Compound, Symmetry, System, Functional, Remark, Result
SnSi2O6, C2, same cell size and shape as TiSi2O6, DFT-PBEsol, doubtful, hole conductivity effective mass (directional harmonic mean) 3.039 m0
Co3NiSi4, R3, -1.5% strain applied along the [1-100] axis, GFN1-xTB (tight binding), -, energy relative to the unstrained structure 1.292 meV atom⁻¹; uniaxial tensile stress (negative in compression) -2.341 GPa
Hg3SSeTe, P3m1, "+1.6% biaxial strain in (0001), no Poisson relaxation", PBE0, "doubtful: the k-mesh, or the interpolation on it, may be too coarse", theoretical E_gap 0.66 eV
Co2PtNi, Pmmm, -, EAM (force field), -, lowest ω_opt(Γ) (< 0 if imaginary) 99.28 1/cm